Simulation summary

InAl2BP4 [Pm], neutral P vacancy (site 4 of 4), 32-atom cell, from the pure elements
functional: PET-OMat-S (machine-learned potential)
formation energy: 1.63 eV

orthorhombic RbBa2TaO5 [Immm, No. 71]
functional: LDA
remark: doubtful
directional harmonic mean hole mass ⟨1/m_h*⟩⁻¹: 3.123 m0